DFT results

According to r2SCAN meta-GGA, Y-substituted Al0.67Sc0.33N in the rocksalt structure (Y cation-site fraction 8.33%) (unstressed, disorder represented by a single Al28Sc16Y4N48 quasirandom cell) (remark: not checked against measurements) has a lattice parameter a of 4.308 angstrom.